Computed values

gaseous Ti(GeH3)Cl3; PBE0-D3(BJ); Ti-Ge distance (centre to ligand): 2.579 Å; Ti-Cl distance (centre to ligand): 2.167 Å; intrinsic atomic orbital charge on the central Ti: 1.10 e; Bader charge on the central Ti: 1.80 e